Computed values

UCoAl$_4$ (space group P$\bar{6}$2m), +3% [0001] uniaxial strain | r2SCAN (remark: doubtful) | net magnetization: 0.38 μ_B/atom